According to DFT (PBE), Ge2 Pd3 Pt1 Si2 (Pm) has a mean distance from the Pt site to its 6 nearest neighbours of 2.554 Å.
At the PBE+D3(BJ) level, HfPtS4 (P2/m) shows a mean distance from the Pt site to its 6 nearest neighbours of 2.423 Å.
According to DFT (PBE), Pb3 Pt2 S4 Se1 (Cm) has a mean distance from the Pt site to its 6 nearest neighbours of 2.473 Å.
At the r2SCAN+rVV10 level, Mo1 Pt1 S3 Se1 (Pm) shows a mean distance from the Pt site to its 6 nearest neighbours of 2.432 Å.